According to r²SCAN, the Se$_\text{In}$ defect in delafossite AgInO$_2$ (site fraction 1/7) has a substitutional energy of 5.10 eV.